PBEsol+SOC predicts that MnIrCoPb in #216 has a density of states N(E) averaged over approximately E_F ± 0.2 eV of 0.342 states/eV per atom, a maximum local spin moment of 3.495 μB and a magnitude of the largest atomic orbital magnetic moment of 0.057 μB.

DFT-PBEsol predicts that RbNaIrF6 in #149 has a lowest Γ-point phonon frequency excluding acoustic modes (imaginary reported as negative) of 49.19 cm^-1.